Simulation summary

Within HSE06, HfTa3Nb2C6 [P3m1] (remark: doubtful: it includes the strain energy of another functional's geometry) is found to have an E_form of -0.79 eV/atom.
Within HSE06, ordered Au2AgZn0.5Cd0.5 [I4/mmm, no. 139] is found to have an E_form of -0.13 eV/atom.